Formula, Symmetry, Method, Remark, Result
KNaAsH, P3m1, LDA, -, directionally averaged hole effective mass (harmonic mean) 0.835 m_0
AgAuAlAsS4, P1, HSE06, doubtful: it relaxed to a cell whose proportions differ from the given one's by over 8%, directionally averaged hole effective mass (harmonic mean) 1.343 m_0; polycrystalline shear modulus in the Voigt-Reuss-Hill approximation 10.43 GPa; VRH Young's modulus 26.62 GPa; maximum phonon frequency at Γ (simulation cell) 509.4 cm^-1; Hill-averaged Poisson ratio 0.277; aggregate compressional wave velocity V_P 2.665 km/s
O6 P2 Sr1, "C2/m, #12", TASK, -, directionally averaged hole effective mass (harmonic mean) 2.475 m_0
In2 Mg1 S4, "P-42m, #111", PBEsol+D3(BJ), doubtful, directionally averaged hole effective mass (harmonic mean) 0.517 m_0